Calculations on rhombohedral LuTlS2 (#166) with MS0 yield a calculated maximum bandgap in the neighbourhood of the Fermi energy of 1.463 eV and a calculated energy gap between occupied and unoccupied states of 1.463 eV.
With BEEF-vdW, we obtain for orthorhombic MgCoCuO3 (#31) (remark: doubtful) a magnetic moment per atom of 0.2 μB/atom.
Calculations on an atomically thin sheet of rhombohedral Zr3TaS8 (#166) (3-layer slab) with LDA yield a WF of 5.6 eV.
Calculations on KCu3Se2 (C2/m) with PBEsol yield a calculated energy gap between occupied and unoccupied states of 0.000 eV.
With PBEsol, we obtain for MgLa2Co2 (C2/m) (remark: doubtful: it relaxed to a cell whose proportions differ from the given one's by over 8%) an average DOS within approximately ±0.2 eV of the Fermi level of 0.795 states/eV per atom.
Calculations on a neutral missing antimony atom (v_{Sb}) in rhombohedral Nb2CSb (#166) (28-atom host supercell, chemical potentials taken from the elemental phases) with LDA (remark: doubtful: it includes the strain energy of another functional's geometry) yield an E_f of 2.5 eV.
With r²SCAN, we obtain for a neutral Ag vacancy (site 1 of 2) in Ag4Zn3 (I4/mmm) (35-atom cell) (remark: doubtful) an average DOS within approximately ±0.4 eV of the Fermi level of 0.279 states/eV per atom.
Calculations on the monoclinic InGa2P3(100) surface (#12) (thickness t = 6.0 Å) with r2SCAN+D3(BJ) yield a conduction band minimum below the vacuum level of 4.0 eV.
With LAK, we obtain for orthorhombic TaSi (#62) a calculated VBM–CBM gap of 0.0 eV.
Calculations on an iridium-on-titanium substitution (Ir_{Ti}) in alpha2-Ti3Al (substitution level 1/18) with r²SCAN yield a lattice constant a of 5.757 Å, a unit-cell parameter c of 4.598 Å, a ⟨d⟩ from the doped site to its 12 NNs of 2.834 Å and a change in cell volume per atom of -1.458 %.
Calculations on a (110) film of RhPt2Al3 (about 8 Å thick, with Cu for the outermost Al) with vdW-DF3-opt2 yield a WF of 5.1 eV.
Calculations on the tetragonal KNaMoO2F4(100) surface (#129) (thickness t = 12.0 Å) with LDA (remark: doubtful: the cells may differ in a second way, such as a distortion that only some of them made, so their differences needn't come from the stated change) yield an E_vac − E_VBM of 7.3 eV.
With HSE06, we obtain for neutral yttrium on the gallium site (Y_{Ga}) in orthorhombic YGa2AlN4 (#25) (32-atom host supercell, chemical potentials taken from the elemental phases) an E_f of -1.5 eV.
With HSE06, we obtain for the (100) surface of Cs2PdHgCl6 (I4/mmm) (11.1 Å film) a nearest-neighbor distance averaged over all atoms of 2.569 Å, a film thickness t from the outermost nuclear positions of 10.67 Å and a shortest interatomic distance of 2.288 Å.
Calculations on a neutral missing boron atom (v_{B}) in trigonal Ti2TaB6 (#162) (supercell size: 27 atoms) with TASK yield an average DOS within approximately ±0.4 eV of the Fermi level of 0.141 states/eV per atom.
With BLYP, we obtain for the tetragonal SrMnSb2(100) surface (#129) (thickness t = 6.5 Å) (remark: not the ground state) an average DOS within approximately ±0.2 eV of the Fermi level of 0.609 states/eV per atom, a spin polarization ratio near the Fermi energy of -12.28 % and a max. atomic spin moment ms of 2.547 Bohr magnetons.
With PET-OMat-S (machine-learned potential), we obtain for tetragonal CoPd2Al3 (#123) a formation energy per atom of -0.8 eV/atom.
Calculations on monoclinic MoGaO3 (#15) with LDA (remark: not the ground state) yield a max. atomic spin moment ms of 1.503 Bohr magnetons.
Calculations on a beryllium-on-silicon substitution (Be_{Si}) (site 4 of 8) in 24R-SiC (doped with 12.5% beryllium) with r²SCAN yield a lattice constant a of 3.061 Å, a unit-cell parameter c of 60.83 Å, a ⟨d⟩ from the doped site to its 4 NNs of 1.931 Å and a change in cell volume per atom of -0.467 %.
Calculations on a film, in (110) orientation, of HfTiMoNi (t ≈ 9 Å, outermost Ni atoms replaced with Co) with PBEsol yield an average DOS within approximately ±0.2 eV of the Fermi level of 1.128 states/eV per atom and a spin polarization ratio near the Fermi energy of -4.77 %.
Calculations on trigonal Ga3Bi2SbSe6Te3 (#157) with r2SCAN+D3(BJ) (remark: doubtful: the cell and its end members may not have kept one structure) yield an enthalpy of mixing ΔH_mix from the P3m1 end members GaSbSe2Te and GaBiSe2Te of -1.006 meV/atom.
With LDA, we obtain for a neutral missing aluminum atom (v_{Al}) in tetragonal Rh2CoAl4 (#123) (28-atom host supercell, chemical potentials taken from the elemental phases) (remark: doubtful: it includes the strain energy of another functional's geometry) an E_f of 2.9 eV.
With BEEF-vdW, we obtain for the monoclinic ordered GeSe0.25Te0.75(110) surface (#13) (thickness t = 10.4 Å) (remark: doubtful: it includes the strain energy of another functional's geometry) a surface energy per unit area of 0.2 J/m2.
Calculations on the orthorhombic ordered InSe0.5S0.5(100) surface (#31) (thickness t = 10.1 Å) with HISS+SOC yield a calculated direct gap Eg,dir of 2.177 eV.
Calculations on ZrSi2C3 (Cm) with PBEsol yield a compression modulus of 187 GPa.
Calculations on neutral titanium on the gallium site (Ti_{Ga}) (site 3 of 4) in tetragonal Sc2TiGa9 (#123) (24-atom host supercell, chemical potentials taken from the elemental phases) with PET-OMat-S (machine-learned potential) yield an E_f of 0.3 eV.
With PBEsol, we obtain for rhombohedral Hf5ZrS3 (#146) a formation energy per atom of -1.1 eV/atom.
Calculations on the (100) surface of Pt2Pd8Bi (C2/m) (6.9 Å film) with LDA (remark: doubtful: it includes the strain energy of another functional's geometry) yield a surface energy per unit area of 2.6 J/m2.
With r²SCAN, we obtain for Pd substituting for Ir (site 3 of 4) in V2IrCoGe2 (Pm) (1 in 8) a lattice constant a of 6.929 Å, a cell length b of 3.975 Å, a unit-cell parameter c of 13.23 Å, a ⟨d⟩ from the doped site to its 8 NNs of 2.510 Å and a change in cell volume per atom of -0.006 %.
Calculations on tetragonal Hf2Pd9Bi (#123) with r²SCAN yield a lattice constant a of 4.010 Å and a unit-cell parameter c of 12.14 Å.
Calculations on the (001) surface of Pd5Ag2 (C2/c) (3.6 Å film) with PET-OMat-S (machine-learned potential) yield a surface energy per unit area of 1.4 J/m2.
Calculations on a gallium-on-germanium substitution (Ga_{Ge}) (site 1 of 2) in monoclinic Hf3Ge3N8 (#5) (substitution level 1/6) with r²SCAN yield a lattice constant a of 9.677 Å, a cell length b of 7.484 Å, a unit-cell parameter c of 6.690 Å, a ⟨d⟩ from the doped site to its 4 NNs of 2.014 Å and a change in cell volume per atom of 0.701 %.